A surface N atom (bonded to 5 Ti, and to Ru of the adsorbate; 0.1 Å below the adsorbate-free surface's top heavy atom) beside intact adsorbed RuO4 on clean TiN(100) (coverage 0.86 per nm²) was studied in r2SCAN+rVV10 (remark: partly dissociated, with a bond stretched by over 18%), where its smallest bond length d(N–Ti) equals 1.98 Å, its d_max(N–Ti) equals 2.21 Å and its N–Ru(ads) bond length equals 1.98 Å.